[PBEsol on r2SCAN+rVV10 geometries] polar Pca2_1 Hf₀.₅Zr₀.₅O₂(001) slab between the (110) faces of two molybdenum electrodes shorted together, 8 cation planes thick, ordered alloy, bcc Mo strained to fit the film, single domain, polarization counted from cubic fluorite, with Ge in place of all the outermost cations at its top interface (remark: not checked against measurements; an interface reacted; such voltages were far off in lab checks, mostly with the wrong sign): built-in voltage (top electron barrier minus bottom, at zero displacement field) = 0.47 V
[RPBE on r2SCAN+rVV10 geometries] a shorted capacitor of wurtzite Al0.67Sc0.33N (0001) between W(110) electrodes, 8 cation planes thick, ordered alloy with zigzag chains of the rarer cation, bcc W strained to fit the film, abrupt single-domain model, with 1/3 N removed for each outermost cation at its top interface (remark: not checked against measurements; such voltages were far off in lab checks, mostly with the wrong sign): built-in voltage (top electron barrier minus bottom, at zero displacement field) = -0.16 V